Simulation summary

When Ge1 O4 Si1 (space group P-42$_1$m) ((100) biaxial strain, ε$_∥$ = +1.6%, ε$_⊥$ = 0) is calculated with GGA-PBEsol, the lowest optical phonon frequency at Γ (imaginary shown as negative) is 198.4 cm⁻¹, the average ε$_∞$ is 4.015 and the n$_∞$ (orientational average) is 2.004.
When C$_{12}$H$_{20}$CoN$_2$O$_{12}$ (space group C2/m) (at 0.5 GPa) is calculated with rVV10, the magnetic moment per atom is 0.1 Bohr magnetons per atom.
We ran HISS on Ca3 Mg4 Sr1 (space group P4/mmm) and found that its calculated VBM–CBM gap is 0.0 eV.
When La1 P2 Ti1 (space group R-3m) is calculated with HSE06 (remark: doubtful: it includes the strain energy of another functional's geometry), the E$_f$ is -1.4 eV/atom.
When Ge1 In1 Pt5 (space group P4/mmm) is calculated with r²SCAN, the atomic volume is 16 Å³/atom.
We ran r²SCAN on Al2 B1 P4 Sc1 (space group Imm2) (at the lattice parameters of GaAl$_2$BP$_4$) and found that its mean nearest-neighbour distance is 2.150 Å and its ⟨d⟩ from the Sc site to its 5 NNs is 2.508 Å.
When Al1 Fe2 Ir2 Sn1 Ti2 (space group P-4m2) (-3% [110] uniaxial strain) is calculated with PBEsol+DMFT, the largest persistent d-electron local moment in the paramagnet is 0.649 Bohr magnetons, the largest equal-time local magnetic moment of any d shell is 1.775 Bohr magnetons and the quasiparticle mass enhancement is 2.042.
When Ce2 Cl5 S2 (space group Cmmm) is calculated with GAM, the magnetic moment per atom is 0.0 Bohr magnetons per atom.
When Y6FeO12 (space group R-3) is calculated with GGA-PBEsol, the 589 nm reflectivity is 18.93 %, the n at 589 nm is 2.183, the extinction coefficient at 589 nm is 0.799, the n at 193 nm is 2.289 and the extinction coefficient at 193 nm is 0.651.
When Al4 Co1 Cu1 (space group C2/m) is calculated with MACE-MPA-0 (machine-learned potential) (remark: without LO-TO splitting), the maximum zone-center phonon frequency (no LO-TO splitting) is 386 cm⁻¹.
When Pd2 Se3 Te1 (space group Pc) ((010) biaxial strain, ε = -1.5%) is calculated with rev-vdW-DF2, the longest Te bond length in the first coordination shell is 2.728 Å and the (010) out-of-plane strain is 2.028 %.
When Al4 As4 Ga1 Sb1 (space group Imm2) ((001) biaxial strain, ε = +1.5%) is calculated with r²SCAN, the average electron effective mass is 0.17 m_0.
We ran r2SCAN+rVV10 on Te4 Ti1 Zr1 (space group Cmc2$_1$) (at 1.5 GPa) and found that its a-axis length is 3.747 Å, its b-axis length is 14.84 Å, its unit cell dimension c is 12.15 Å, its calculated density is 6.385 g/cm³, its mean nearest-neighbour distance is 2.719 Å and its ⟨d⟩ from the Ti site to its 4 NNs is 2.693 Å.
We ran HSE06+D3 on Au1 Br3 Fe1 I1 (space group P1) and found that its calculated VBM–CBM gap is 1.8 eV.
When Ca1 Cl6 Li2 Pb1 (space group R3) (-3% [0001] uniaxial strain) is calculated with r²SCAN, the E$_{strain}$ is 1.935 meV per atom and the uniaxial tensile stress (negative in compression) is -0.782 GPa.
When AlB6As7 (space group R3) is calculated with WC, the atomic volume is 15 Å³/atom.
When Ir1 Ru7 (space group Fm-3m) is calculated with WC, the DOS near E$_F$ (about ±0.2 eV) is 1.011 states/eV per atom.
When Fe3 Mn1 (space group P6$_3$/mmc) is calculated with r2SCAN+SOC, the magnetic moment per atom is 2.7 Bohr magnetons per atom.
When Pt2 Si2 Ti1 Zr1 (space group P-4m2) is calculated with HSE06, the K$_0$ is 178 GPa.
We ran r2SCAN+rVV10 on Ge1 Sb4 Se7 (space group P-3m1) (at 8 GPa) and found that its volumetric strain is -12.29 %.
We ran MACE-MPA-0 (machine-learned potential) on Co1 Ir1 Mg1 Zr1 (space group P4$_2$/mmc) and found that its energy relative to the F-43m ordering is 34.76 meV per atom.
When Co2 Ni1 Pt1 (space group Amm2) ((100) biaxial strain, ε = -4.5%) is calculated with EAM (force field), the atomic volume is 11 Å³/atom.
We ran PET-OMAD-S (machine-learned potential) on SrPb2Te3 (space group P-3m1) and found that its lowest optical phonon frequency at Γ (imaginary shown as negative) is 46.38 cm⁻¹.
When Co1 Ru9 (space group P-6m2) is calculated with r²SCAN, the magnetic moment per atom is 0.2 Bohr magnetons per atom.